Simulation summary

CsRbI2Cl12 (space group R-3m); SCAN (remark: doubtful); me* 0.71 m_e
Y3LuS4Te2 (space group C2); r²SCAN; me* 0.41 m_e